DFT results

Task: estimate the r2SCAN+rVV10 result for amorphous Si56Ge44 oxide (remark: a learned potential made the glass; the cells have voids).
Answer: Cahill minimum lattice thermal conductivity at room temperature 0.85 W m-1 K-1, high-temperature minimum thermal conductivity (Cahill model) 0.93 W m-1 K-1, speed of sound (longitudinal) 4.70 km/s and transverse sound speed cT 2.82 km/s

Task: estimate the r2SCAN+rVV10 result for amorphous Al0.79Ti0.21O1.605 (remark: a learned potential made the glass).
Answer: Cahill minimum lattice thermal conductivity at room temperature 1.4 W m-1 K-1, high-temperature minimum thermal conductivity (Cahill model) 1.8 W m-1 K-1, speed of sound (longitudinal) 7.75 km/s and transverse sound speed cT 4.17 km/s

Q: What does r2SCAN+rVV10 give for amorphous Si57B24Al19 oxide (remark: a learned potential made the glass; the cells have voids)?
A: The Cahill minimum lattice thermal conductivity at room temperature is 1.1 W m-1 K-1, the high-temperature minimum thermal conductivity (Cahill model) is 1.2 W m-1 K-1, the speed of sound (longitudinal) is 5.81 km/s and the transverse sound speed cT is 3.45 km/s.

Q: What does r2SCAN+rVV10 give for amorphous Si60N40 at 2.467 g/cm³ (remark: a learned potential made the glass)?
A: The Cahill minimum lattice thermal conductivity at room temperature is 1.3 W m-1 K-1, the high-temperature minimum thermal conductivity (Cahill model) is 1.7 W m-1 K-1, the speed of sound (longitudinal) is 8.55 km/s and the transverse sound speed cT is 5.16 km/s.

Task: estimate the r2SCAN+rVV10 result for amorphous As50Ge20Te30 (remark: a learned potential made the glass; its conductivities tend to be high).
Answer: Cahill minimum lattice thermal conductivity at room temperature 0.33 W m-1 K-1, high-temperature minimum thermal conductivity (Cahill model) 0.33 W m-1 K-1, speed of sound (longitudinal) 2.65 km/s and transverse sound speed cT 1.48 km/s

Task: estimate the r2SCAN+rVV10 result for amorphous AlSiScOxNy (Al:Si:Sc = 60:25:15, O:N = 50:50) (remark: a learned potential made the glass).
Answer: Cahill minimum lattice thermal conductivity at room temperature 1.4 W m-1 K-1, high-temperature minimum thermal conductivity (Cahill model) 2.0 W m-1 K-1, speed of sound (longitudinal) 8.44 km/s and transverse sound speed cT 4.66 km/s

Q: What does r2SCAN+rVV10 give for amorphous Ta0.5Ti0.5O2.25 (remark: a learned potential made the glass)?
A: The Cahill minimum lattice thermal conductivity at room temperature is 0.92 W m-1 K-1, the high-temperature minimum thermal conductivity (Cahill model) is 1.0 W m-1 K-1, the speed of sound (longitudinal) is 4.71 km/s and the transverse sound speed cT is 2.53 km/s.

Task: estimate the r2SCAN+rVV10 result for amorphous Al0.73Mg0.27O1.365 (remark: a learned potential made the glass).
Answer: Cahill minimum lattice thermal conductivity at room temperature 1.4 W m-1 K-1, high-temperature minimum thermal conductivity (Cahill model) 1.8 W m-1 K-1, speed of sound (longitudinal) 7.76 km/s and transverse sound speed cT 4.25 km/s